Calculated properties

Crystal  Symmetry  System  Method  Remark  Calculated E<sub>g</sub> [eV]  lab value
rhombohedral cadmium mercury zinc selenide (Cd<sub>2</sub>Hg<sub>2</sub>ZnSe<sub>5</sub>)  R3m  -1.2% (10-10) biaxial strain  r2SCAN  doubtful: the gap is so narrow that the bands may be crossed or inverted  0.12  -
monoclinic copper niobium oxide (CuNbO<sub>3</sub>)  C2/m  -  evGW0@r2SCAN  -  2.61  band gap = 2.0 eV (approximate value)
AuGeSb  P213  on the lattice of AuSnSb  r2SCAN  -  0.00  -
orthorhombic Pb<sub>3</sub>CdTeS<sub>3</sub>  Pmmm  -  HSE06  -  0.34  -
orthorhombic Na<sub>2</sub>CdSiS<sub>2</sub>Se<sub>2</sub>  Fmm2  -  DD-PBE0  -  2.79  -
monoclinic intermetallic NbAu<sub>4</sub>  C2/m  -  HISS  -  0.00  -
orthorhombic iron ruthenium boride (FeRuB<sub>2</sub>)  Imm2  -  HSE06  -  0.00  -
trigonal As<sub>2</sub>Se<sub>3</sub> (arsenic(III) selenide)  P-3m1  +1.6% (0001) biaxial strain  B1WC  -  0.89  unstrained As2Se3 (amorphous): optical gap = 1.8 eV (bulk glass)
orthorhombic Ba<sub>2</sub>Ir<sub>2</sub>RhAuB<sub>4</sub>  C222  -  SCAN+rVV10  -  0.00  -
rhombohedral intermetallic BaPdAgCd  R3m  fixed BaPdAgIn cell  r2SCAN  -  0.00  -
Eu4CdSTe4  R3m  -  r2SCAN  -  0.00  -
tetragonal ordered Ba<sub>2</sub>Sb<sub>0.5</sub>P<sub>0.5</sub>  P4/mmm  fixed Ba<sub>4</sub>AsP cell  HSE06  -  0.00  -